At the r2SCAN level, Ti6Ni16Si7 G-phase shows a modulus of rigidity (G) of 116 GPa and a Young modulus of 295 GPa. According to HSE06, rhombohedral TiSn3O6 (#146) has a hole density-of-states effective mass (HSE06) of 0.50 m0, a valence band complexity factor Nv*K* from HSE06 of 1.0, a minimum effective mass of holes over all directions at the HSE06 level of 0.45 m0, a maximum effective mass of holes over all directions with the HSE06 hybrid functional of 0.55 m0, a smallest HSE06-calculated vertical energy distance from the hole band to the next band near the VB edge of 2.44 eV and an assured hole Fermi surface complexity factor (HSE06) of 1.0. According to r2SCAN, monoclinic Be3SiO5 (#4) has a ρ of 3.03 g/cm3 and a cohesive energy per atom of 6.28 eV atom⁻¹. According to r2SCAN+rVV10, Rb2Li2Mg3H2F8 (I4/mmm) has an E_form of -2.89 eV atom⁻¹.